Calculated properties

Within PBEsol on rescaled r2SCAN geometries, a freestanding [10-10]-oriented nanowire, 0.44 nm in diameter, of molybdenum monophosphide in P-6m2 (6 atoms per repeat, as Mo3P3) (remark: partly reconstructed from the ideal cut) is found to have a density of states at the Fermi level of 0.504 states/(eV atom).
An O atom (bonded to 1 In, 1 Ga and 2 Zn; 3.05 Å from the defect) at interstitial H (charge -1; as H on metal; nearest metals Zn at 1.7 Å, Zn at 1.7 Å, In at 2.8 Å, Ga at 3.0 Å and Zn at 3.4 Å) in a-In–Ga–Zn–O with cation ratio In:Ga:Zn = 1:1:4 was studied in r²SCAN (remark: such values missed their lab check; a learned potential made the glass; usually not the lowest form at this charge), where its quadrupole coupling C_Q of ¹⁷O equals 1.90 MHz and its field-gradient asymmetry η equals 0.53.
An O atom (neighbours Ga at 1.92 Å (which has 4 O), Zn at 1.98 Å (4 O), Zn at 2.04 Å (4 O), In at 2.24 Å (4 O); 3.11 Å from the defect) at an O vacancy (charge +1; the missing O was bonded to 1 In, 1 Ga and 1 Zn; nearest metals In at 2.3 Å, Zn at 2.6 Å, Zn at 2.8 Å, Ga at 2.9 Å and In at 3.1 Å) in amorphous InGaZnO4 of low density (5.24 g/cm³) was studied in HSE06 on r2SCAN geometries (remark: a learned potential made the glass; it may ionize in a larger cell; this form is never the stable one in HSE06), where its net s spin on the atom (in its PAW sphere) equals 0.015 electrons and its net p spin on the atom (in its PAW sphere) equals 0.052 electrons.
gaseous Ge(OH)4 (name: tetrahydroxygermane) was studied in CCSD(T)//ωB97X-D3(BJ) (remark: not checked against measurements), where its vertical ionization energy equals 12.11 eV, its adiabatic ionization energy equals 11.14 eV, its adiabatic electron affinity equals -0.14 eV and its anion vertical detachment energy equals 2.12 eV.
Within HSE06-D3(BJ) on r2SCAN+rVV10 geometries, atomic neon (one atom) on freestanding 1L 1H-MoS2 with one vacancy in the top S sublayer (at the transition state for passing through) is found to have a net spin moment of 2 μB, a size of the largest atomic moment that opposes the main one (in its PAW sphere) of 0.45 μB, a size of the largest atomic moment (in its PAW sphere) of 1.02 μB and a theoretical gap between the filled and empty levels at Γ (in a periodic sheet of 80 atoms) of 1.21 eV.
Within RPBE//rev-vdW-DF2, *SiHCl3 → *SiHCl2 + *Cl on Mo5Si3(110) (Si-terminated) is found to have an energy of the transition state relative to the gas-phase reactant of 1.05 eV.
Hf on Si's site next to interstitial H in α-quartz SiO2 in P3221 (charge -1, atom: Si with 4 O at 1.63 to 1.67 Å and 1 H at 1.77 Å, 1.8 Å from the defect) was studied in PBEsol ΔSCF on r2SCAN geometries (remark: such values missed their lab check; the frozen core may make Si's shifts 10 to 20% too large), where its core-level Si 2p binding-energy shift (relative to the perfect crystal) equals -1.82 eV.
the reaction Al(CH3)3Cl* → Al(CH3)3* + Cl* on Al-terminated RuAl(100) was studied in optB88-vdW//rev-vdW-DF2 (remark: the same calculation in rev-vdW-DF2 missed its lab check; an adsorbate has partly split), where its activation barrier from the adsorbed reactant equals 0.01 eV.